Computed values

| crystal | system | method | remark | result |
|---|---|---|---|---|
| a-InGaZnO₄ (low density, 4.75 g/cc) | O atom (bonded to 2 In, 1 Ga and 1 Zn; 3.38 Å from the defect) at an O vacancy (charge +2; the missing O was bonded to 1 In and 3 Zn; nearest metals Zn at 2.0 Å, Zn at 2.5 Å, In at 2.5 Å, Zn at 2.9 Å and Zn at 3.2 Å) | r2SCAN | such values missed their lab check; a learned potential made the glass | C_Q(¹⁷O) 3.42 MHz; ηQ 0.24 |
| amorphous In-Ga oxide (In:Ga = 1:5) | O atom (bonded to 3 Ga; 2.92 Å from the defect) at interstitial H (charge +1; as a hydroxyl; nearest metals Ga at 2.5 Å, Ga at 2.6 Å, In at 2.8 Å, Ga at 2.8 Å and Ga at 2.8 Å) | HSE06 on r2SCAN geometries | such values missed their lab check; a learned potential made the glass; includes a lasting rearrangement of the glass | C_Q(¹⁷O) 5.75 MHz |
| amorphous In-Ga-Zn oxide (In:Ga:Zn = 3:1:1) | O atom (bonded to 3 In and 1 Zn; 3.61 Å from the defect) at an O vacancy (charge +2; the missing O was bonded to 2 In, 1 Ga and 1 Zn; nearest metals Zn at 2.3 Å, In at 2.5 Å, In at 2.7 Å, Ga at 2.9 Å and In at 3.1 Å) | HSE06 on r2SCAN geometries | such values missed their lab check; a learned potential made the glass | C_Q(¹⁷O) 2.29 MHz |
| amorphous In-Ga-Zn oxide (In:Ga:Zn = 2:1:3) | O atom (bonded to 2 In and 1 Ga; to 2 In, 1 Ga and 1 Zn without the defect; 1.62 Å from the defect) at interstitial H (charge -1; as a hydroxyl; nearest metals Zn at 2.1 Å, Zn at 2.3 Å, Zn at 2.4 Å, In at 2.5 Å and In at 2.7 Å) | r2SCAN | such values missed their lab check; a learned potential made the glass; the structure isn't a minimum in HSE06; metals trap two of the electrons, and in HSE06 such forms are almost never as stable as charge +1; includes a lasting rearrangement of the glass | C_Q(¹⁷O) -3.82 MHz; ηQ 0.63 |
| indium zinc oxide (amorphous, 2 In per 1 Zn) | O atom (neighbours Zn at 1.92 Å (which has 5 O), Zn at 1.94 Å (4 O), In at 2.15 Å (4 O); 3.05 Å from the defect) at an O vacancy holding one H (charge +1; as H on metal; the missing O was bonded to 3 In; nearest metals In at 1.7 Å, In at 2.0 Å, In at 3.3 Å, Zn at 3.5 Å and In at 3.6 Å) | r2SCAN | such values missed their lab check; a learned potential made the glass; includes a lasting rearrangement of the glass | C_Q(¹⁷O) 3.50 MHz; ηQ 0.21 |
| indium gallium oxide (amorphous, 1 In per 2 Ga) | O atom (bonded to 2 In and 1 Ga; 3.34 Å from the defect) at interstitial H (charge -1; as H on metal; nearest metals Ga at 1.7 Å, In at 1.9 Å, Ga at 3.0 Å, Ga at 3.3 Å and In at 3.3 Å) | HSE06 on r2SCAN geometries | such values missed their lab check; a learned potential made the glass; usually not the lowest form at this charge | C_Q(¹⁷O) 5.77 MHz |
| gallium zinc oxide (amorphous, 1 Ga per 1 Zn) | O atom (bonded to 2 Ga and 1 Zn; 2.72 Å from the defect) at an O vacancy holding one H (charge -1; as H on metal; the missing O was bonded to 2 Ga and 2 Zn; nearest metals Ga at 1.1 Å, Ga at 1.7 Å, Zn at 2.3 Å, Zn at 2.4 Å and Zn at 3.5 Å) | HSE06 on r2SCAN geometries | such values missed their lab check; a learned potential made the glass; metals trap two of the electrons | C_Q(¹⁷O) 5.85 MHz |
| In-Ga-Zn oxide (amorphous, 3:2:1 metal atomic ratio) | O atom (bonded to 3 In and 1 Ga at 1.87 to 2.29 Å), pristine structure from quench run 3 | LAK on r2SCAN geometries | such values missed their lab check; a learned potential made the glass | C_Q(¹⁷O) 2.36 MHz |
| indium gallium oxide (amorphous, 2 In per 1 Ga) | O atom (bonded to 2 In and 1 Ga at 1.85 to 2.11 Å), pristine structure from quench run 4 | LAK on r2SCAN geometries | such values missed their lab check; a learned potential made the glass | C_Q(¹⁷O) 3.91 MHz |
| amorphous In-Ga-Zn oxide (In:Ga:Zn = 2:3:1) | O atom (bonded to 3 In and 1 Ga; to 2 In and 1 Ga without the defect; 2.48 Å from the defect) at an O vacancy holding one H (charge -1; as H on metal; the missing O was bonded to 1 In, 2 Ga and 1 Zn; nearest metals Ga at 1.6 Å, Ga at 1.8 Å, Zn at 2.5 Å, In at 2.8 Å and Ga at 3.3 Å) | HSE06 on r2SCAN geometries | such values missed their lab check; a learned potential made the glass; metals trap two of the electrons, and in HSE06 such forms are almost never as stable as charge +1 | C_Q(¹⁷O) 3.45 MHz |
| amorphous In-Ga-Zn oxide (In:Ga:Zn = 1:3:6) | O atom (bonded to 2 Ga and 1 Zn; 3.44 Å from the defect) at an O vacancy holding one H (charge -1; as H on metal; the missing O was bonded to 1 Ga and 3 Zn; nearest metals Ga at 1.8 Å, Zn at 2.0 Å, Zn at 2.0 Å, Zn at 2.6 Å and In at 3.3 Å) | HSE06 on r2SCAN geometries | such values missed their lab check; a learned potential made the glass; it may ionize in a larger cell; metals trap two of the electrons, and in HSE06 such forms are almost never as stable as charge +1 | C_Q(¹⁷O) 4.85 MHz |
| indium zinc oxide (amorphous, 5 In per 1 Zn) | O atom (bonded to 3 In; 2.68 Å from the defect) at interstitial H (charge -1; as H on metal; nearest metals In at 1.8 Å, In at 1.9 Å, In at 2.1 Å, Zn at 3.1 Å and In at 3.4 Å) | r2SCAN | such values missed their lab check; a learned potential made the glass; the structure isn't a minimum in HSE06; usually not the lowest form at this charge | C_Q(¹⁷O) 5.24 MHz; ηQ 0.58 |
| gallium zinc oxide (amorphous, 2 Ga per 1 Zn) | O atom (bonded to 2 Ga and 1 Zn at 1.82 to 1.94 Å) (the higher in coupling of 2 such), pristine structure from quench run 3 | LAK on r2SCAN geometries | such values missed their lab check; a learned potential made the glass | C_Q(¹⁷O) 5.43 MHz |
| indium gallium oxide (amorphous, 1 In per 1 Ga) | O atom (bonded to 2 In and 1 Ga; 2.72 Å from the defect) at an O vacancy (charge 0; the missing O was bonded to 3 Ga; nearest metals Ga at 1.5 Å, Ga at 1.6 Å, Ga at 2.4 Å, In at 3.4 Å and Ga at 3.4 Å) | LAK on r2SCAN geometries | such values missed their lab check; a learned potential made the glass | C_Q(¹⁷O) 5.57 MHz |
| gallium zinc oxide (amorphous, 1 Ga per 2 Zn) | O atom (bonded to 2 Ga and 1 Zn; 3.07 Å from the defect) at an O vacancy holding one H (charge +1; as H on metal; the missing O was bonded to 1 Ga and 2 Zn; nearest metals Ga at 1.8 Å, Zn at 1.9 Å, Zn at 2.6 Å, Zn at 3.4 Å and Ga at 3.4 Å) | r2SCAN | such values missed their lab check; a learned potential made the glass | C_Q(¹⁷O) 4.55 MHz; ηQ 0.59 |
| amorphous Ga2O3 | O atom (bonded to 3 Ga; 3.25 Å from the defect) at an O vacancy with one H 2.3 Å away (charge -1; as H on metal; the missing O was bonded to 3 Ga; the metals nearest to the vacant site are Ga at 1.0 Å, Ga at 1.7 Å, Ga at 3.0 Å, Ga at 3.5 Å and Ga at 3.6 Å) | LAK on r2SCAN geometries | such values missed their lab check; a learned potential made the glass; metals trap two of the electrons; includes a lasting rearrangement of the glass | C_Q(¹⁷O) 4.81 MHz |
| amorphous In-Ga-Zn oxide (In:Ga:Zn = 1:3:2) | O atom (bonded to 2 Ga and 1 Zn; 2.49 Å from the defect) at an O vacancy (charge +2; the missing O was bonded to 2 Ga and 1 Zn; nearest metals Ga at 2.0 Å, Zn at 2.2 Å, Ga at 2.2 Å, Ga at 2.9 Å and Ga at 2.9 Å) | r2SCAN | such values missed their lab check; a learned potential made the glass; the sign means little, as η is near 1 | C_Q(¹⁷O) 5.06 MHz; ηQ 0.92 |
| gallium zinc oxide (amorphous, 1 Ga per 5 Zn) | O atom (bonded to 1 Ga and 2 Zn; 2.87 Å from the defect) at an O vacancy (charge +2; the missing O was bonded to 4 Zn; nearest metals Zn at 2.1 Å, Zn at 2.4 Å, Zn at 2.6 Å, Zn at 3.0 Å and Ga at 3.2 Å) | r2SCAN | such values missed their lab check; a learned potential made the glass; includes a lasting rearrangement of the glass | C_Q(¹⁷O) 4.32 MHz; ηQ 0.24 |
| In-Ga-Zn oxide (amorphous, 1:4:1 metal atomic ratio) | O atom (bonded to 3 Ga; 2.85 Å from the defect) at an O vacancy (charge 0; the missing O was bonded to 1 In and 2 Ga; nearest metals Ga at 1.3 Å, In at 1.9 Å, Ga at 2.0 Å, Zn at 3.3 Å and Ga at 3.4 Å) | LAK on r2SCAN geometries | such values missed their lab check; a learned potential made the glass | C_Q(¹⁷O) 5.51 MHz |
| In-Ga-Zn oxide (amorphous, 4:1:1 metal atomic ratio) | O atom (bonded to 1 In, 1 Ga and 2 Zn; 3.69 Å from the defect) at interstitial H (charge -1; as H on metal; nearest metals Zn at 1.8 Å, In at 1.8 Å, Zn at 3.2 Å, Ga at 3.4 Å and Ga at 3.7 Å) | r2SCAN | such values missed their lab check; a learned potential made the glass; usually not the lowest form at this charge; includes a lasting rearrangement of the glass; the sign means little, as η is near 1 | C_Q(¹⁷O) -2.86 MHz; ηQ 0.97 |
| amorphous In-Ga-Zn oxide (In:Ga:Zn = 5:1:6) | O atom (bonded to 3 In; 3.35 Å from the defect) at interstitial H (charge +1; as a hydroxyl; nearest metals In at 2.6 Å, In at 2.7 Å, In at 2.7 Å, Zn at 2.9 Å and Ga at 2.9 Å) | LAK on r2SCAN geometries | such values missed their lab check; a learned potential made the glass; includes a lasting rearrangement of the glass | C_Q(¹⁷O) 4.88 MHz |
| gallium zinc oxide (amorphous, 5 Ga per 1 Zn) | O atom (bonded to 3 Ga; 3.59 Å from the defect) at an O vacancy holding one H (charge -1; as H on metal; the missing O was bonded to 3 Ga; nearest metals Ga at 1.5 Å, Ga at 1.5 Å, Ga at 1.8 Å, Ga at 3.3 Å and Ga at 3.5 Å) | LAK on r2SCAN geometries | such values missed their lab check; a learned potential made the glass; metals trap two of the electrons | C_Q(¹⁷O) 4.33 MHz |
| indium gallium oxide (amorphous, 3 In per 1 Ga) | O atom (bonded to 4 In; 2.87 Å from the defect) at interstitial H (charge +1; as a hydroxyl; nearest metals In at 2.7 Å, In at 2.7 Å, In at 2.8 Å, In at 2.9 Å and In at 3.0 Å) | LAK on r2SCAN geometries | such values missed their lab check; a learned potential made the glass; includes a lasting rearrangement of the glass | C_Q(¹⁷O) -2.93 MHz |
| amorphous In-Zn oxide (In:Zn = 1:1) | O atom (bonded to 4 In; 2.40 Å from the defect) at an O vacancy (charge +2; the missing O was bonded to 4 In; nearest metals In at 2.2 Å, In at 2.3 Å, In at 2.4 Å, In at 2.8 Å and Zn at 3.2 Å) | r2SCAN | such values missed their lab check; a learned potential made the glass | C_Q(¹⁷O) 0.89 MHz; ηQ 0.40 |